DFT results

Crystal  Symmetry  System  Theory  Result
monoclinic Zr2NbWC4  C2/m  +1.2% uniaxial deformation along [100]  PET-OMat-S (machine-learned potential)  mean atomic volume 11.9 Å^3/atom
YNi4B  P6/mmm  -  optB88-vdW  DOS near EF (about ±0.4 eV) 0.561 states/eV per atom
tetragonal SnC3  P-4m2  -1.6% uniaxial deformation along [001]  GGA-PBE  energy relative to the unstrained structure 3.630 meV/atom; uniaxial stress σ (positive in tension) -6.690 GPa
MgTi4O8  R-3m  -1.6% biaxial strain in the (0001) plane  GGA-PBEsol  DOS near EF (about ±0.4 eV) 0.337 states/eV per atom; energy relative to the unstrained structure 6.577 meV/atom; average in-plane stress (σxx + σyy)/2 (tensile > 0) -5.622 GPa